r2SCAN+U gives the (100) surface of LiCr3O8 (Pnnm) a H adsorption energy at an anion site of -0.91 eV.
r2SCAN+U gives the HfO$_{6}$Ti$_{2}$(001) surface (#12) a H adsorption energy at an anion site of 0.38 eV.
DFT (r2SCAN) gives the tetragonal BaO$_{3}$Ti(210) surface a H adsorption energy at an anion site of 0.11 eV.
r2SCAN+U predicts that the (010) surface of YMoO3 (Pnma) (on: anion) has a H adsorption energy at an anion site of -0.10 eV.
DFT (r2SCAN) gives the perovskite BiInO$_{3}$(100) surface (#33) a H adsorption energy at an anion site of -0.32 eV.
r2SCAN+U gives the ilmenite-type GeMnO$_{3}$(0001) surface a H adsorption energy at an anion site of 1.32 eV.
r2SCAN+U predicts that the Mo$_{2}$O$_{6}$Sc(10-1) surface (#4) has a H adsorption energy at an anion site of -1.16 eV.
r2SCAN+U gives the (10-12) surface of Mn4Ta2O9 (P-3c1) (on: anion) a H adsorption energy at an anion site of 1.15 eV.
r2SCAN+U gives the CoNdO$_{4}$Sr(110) surface (#107) a H adsorption energy at an anion site of -1.83 eV.
r2SCAN+U gives the K$_{3}$O$_{8}$V$_{3}$(0001) surface (#164) a H adsorption energy at an anion site of 0.04 eV.
r2SCAN+U predicts that a (10-14) slab of geikielite (MgO$_{3}$Ti) has a H adsorption energy at an anion site of 0.40 eV.
r2SCAN+U predicts that the MgNiO$_{9}$Ti$_{3}$Zn(10-12) surface (#143) (on: anion) has a H adsorption energy at an anion site of -0.02 eV.